Computed values

According to PBEsol on HSE06 geometries, F on O's site next to Y on Al's site in alpha-Al2O3 (R-3c) (charge 0, spin 1/2, about C1 symmetry, nucleus: Al with 6 O at 1.85 to 1.98 Å, 5.41 Å from the atom with the most spin) (remark: this charge is never the stable one; the isotropic part lacks core polarization) has a ²⁷Al isotropic hyperfine coupling constant of 34.0 MHz and a ²⁷Al dipolar hyperfine coupling b (A∥ = a_iso + 2b) of 1.16 MHz.
At the DFT-HSE06 level, a pair made of substitutional Ge on the Al site and substitutional Ti on the Al site in wurtzite AlN (charge +1, spin 1/2, about Cs symmetry, nucleus: Al with 4 N at 1.87 to 1.90 Å, 2.97 Å from the atom with the most spin, mean of 2 alike) (remark: the isotropic part lacks core polarization) shows a ²⁷Al isotropic hyperfine coupling constant of 4.55 MHz and a ²⁷Al dipolar hyperfine coupling b (A∥ = a_iso + 2b) of 0.68 MHz.